Calculated properties

## YCu2AlGe in I4mm
r²SCAN results
width of hyperbolic range: 0.00 eV
mean interband ε2 from 800 to 2500 nm: 18

## Y2HfAlN in P4/mmm
r²SCAN results
width of hyperbolic range: 0.00 eV
mean interband ε2 from 800 to 2500 nm: 7.6

## Ba-Sr-In compound BaSrIn in I4mm
r²SCAN results
width of hyperbolic range: 0.00 eV
mean interband ε2 from 800 to 2500 nm: 28

## Zr-Ag compound Zr2Ag3 in P4/nmm
r²SCAN results
width of hyperbolic range: 0.00 eV
mean interband ε2 from 800 to 2500 nm: 28

## U6Ni in I4/mcm
r²SCAN results
width of hyperbolic range: 0.00 eV
mean interband ε2 from 800 to 2500 nm: 104

## Y-Ru-Cu compound Y4Ru3Cu in P4/mmm
r²SCAN results
width of hyperbolic range: 0.00 eV
mean interband ε2 from 800 to 2500 nm: 36

## Y4SiN3 in P63/mmc
r²SCAN results
width of hyperbolic range: 0.00 eV
mean interband ε2 from 800 to 2500 nm: 21

## Ca-Zn-In compound Ca2ZnIn2 in C2/m
r²SCAN results
width of hyperbolic range: 0.00 eV
mean interband ε2 from 800 to 2500 nm: 28